With PBEsol, we obtain for N₂O₃S₃Tl₂ [Pm] a mean first-shell distance ⟨R⟩ for the Tl site of 3.360 Å.